hexagonal BN, C_B, at the measured lattice, charge 0, spin 1/2, about C3v symmetry, nucleus: B with 3 N at 1.44 to 1.45 Å, 4.33 Å from the atom with the most spin, mean of 3 alike by DD-PBE0 on HSE06 geometries → isotropic ¹¹B hyperfine coupling a 0.72 MHz, axial ¹¹B hyperfine coupling b (A∥ = a + 2b) -0.38 MHz, quadrupole coupling eQVzz/h of ¹¹B 3.70 MHz, net spin on the atom (in its Voronoi cell) 0.007 electrons